Calculated properties

Crystal, Symmetry, Case, Functional, Result
Ca2In3Ga2, C2/m, -, r²SCAN, bulk elastic modulus 47 GPa
YCo3Ni2, P6/mmm, -, r²SCAN, ħω_p 4.26 eV; r.m.s. Fermi speed 3.25 ×10⁵ m/s; electrical resistivity times electron MFP 11.5 ×10⁻¹⁶ Ω m²; plasma frequency along the direction where it is lowest 4.15 eV; largest principal value of ω_p 4.47 eV; resistivity scaling figure of merit ρλ for the best axis 11.3 ×10⁻¹⁶ Ω m²
La3Y2ScTe6, C2/m, -, r2SCAN+rVV10, La 5d partial density of states at the Fermi level per eV per La atom 0.98; La 4f partial density of states at the Fermi level per eV per La atom 0.24; Y 4d partial density of states at the Fermi level per eV per Y atom 0.85; Sc 3d partial density of states at the Fermi level per eV per Sc atom 1.46; Te 5s partial density of states at the Fermi level per eV per Te atom 0.007; Te 5p partial density of states at the Fermi level per eV per Te atom 0.077
Ca4SnBiH, Cmcm, 119Sn Mössbauer resonance, r2SCAN+rVV10, Sn isomer shift relative to CaSnO3 or SnO2 1.74 mm/s; tin quadrupole splitting Δ 0.40 mm/s; electric field gradient (EFG) V_zz at tin nuclei -4.44 ×10²¹ V/m²; η_Q(Sn) 0.68
RbTl2InBr6, R-3, -, r2SCAN+rVV10 shifted to the HSE06 gap, refractive index in the long-wavelength limit 1.92; clamped-ion dielectric permittivity ε(∞) 3.68; real refractive index (589 nm) 1.98; optical birefringence (λ → ∞) 0.016; Δn at 589 nm 0.018; constringence 20
LaMgRu, Cmce, -, r²SCAN, Im ε_inter at ħω = 3 eV 14; Im ε_inter at ħω = 5 eV 6.4
C6H8CoO4, C2/c, -, r2SCAN+rVV10, elastic tensor component C46 8.5 GPa
Hg2AsCl, Pmma, -, HSE06, calculated band gap 1.01 eV
Hf2MoCu, Fm-3m, -, r²SCAN, mean atoms-in-molecules (AIM) charge on Hf 1.20 e; mean atoms-in-molecules (AIM) charge on Mo -1.45 e; mean atoms-in-molecules (AIM) charge on Cu -0.94 e
TiCuAl, Cmcm, -, r²SCAN, density of states at the Fermi energy 0.48 per eV per atom
LaSnSb2, C2221, -, r2SCAN+rVV10, density of states at the Fermi energy 0.53 per eV per atom
TlCoFe2Br8, P1, -, r2SCAN+U+rVV10, hole eff. mass (5° from [1−10]) 3.6 mₑ; hole eff. mass (4° from [111]) 20 mₑ; hole eff. mass (5° from [11−1]) 32 mₑ